Computed values

| Formula | Symmetry | Case | Method | Remark | Substitution energy [eV] |
|---|---|---|---|---|---|
| Al4As3Sb | Cm | Si substituting for As (site 3 of 4), 1 in 12 | HSE06 hybrid DFT | doubtful: the cell isn't fully relaxed | 2.25 |
| InNbO4 | P2/c | Ir substituting for Nb, 1 in 4 | BLYP | doubtful: it includes the strain energy of another functional's geometry | 8.00 |